Simulation summary

Within DD-PBE0 on HSE06 geometries, the vacancy–F complex (V_O–F_O) in orthorhombic hafnium dioxide (space group Pca2₁) (charge 0, spin 1/2, on the O site with 3 Hf at a mean 2.10 Å and the O site with 4 Hf at a mean 2.18 Å, about C1 symmetry, nucleus: Hf with 6 O at 2.09 to 2.23 Å, 3.33 Å from the atom with the most spin) (remark: hardly checked against measurements for such a metal; the electron may be partly the host's own; the orbital term is left out, and may be large; the isotropic part lacks core polarization) is found to have an A_iso(¹⁷⁷Hf) of -18.1 MHz and a ¹⁷⁷Hf anisotropic hyperfine parameter b (A∥ = a + 2b) of 4.82 MHz.

Within PBEsol on HSE06 geometries, the W–Ga complex (W_Hf–Ga_Hf) in hafnium zirconate (space group Pc) (polar orthorhombic phase, Hf and Zr in alternate (001) planes, charge 0, spin 1/2, about C1 symmetry, nucleus: Hf with 7 O at 2.02 to 2.27 Å, 3.77 Å from the atom with the most spin) (remark: hardly checked against measurements for such a metal; the isotropic part lacks core polarization) is found to have an A_iso(¹⁷⁷Hf) of 4.08 MHz and a ¹⁷⁷Hf anisotropic hyperfine parameter b (A∥ = a + 2b) of 0.42 MHz.